DFT results

indium gallium scandium nitride In3Ga2ScN6 in Pmm2 by DFT-PBEsol → ΔE_mix vs. Pmm2 Ga5ScN6 and Pmm2 In5ScN6 19.44 meV atom⁻¹, hole effective mass (harmonic mean over directions) 0.291 m_0
indium gallium scandium nitride In4GaScN6 in Pmm2 by GFN1-xTB (tight binding) → ΔE_mix vs. Pmm2 Ga5ScN6 and Pmm2 In5ScN6 -139.2 meV atom⁻¹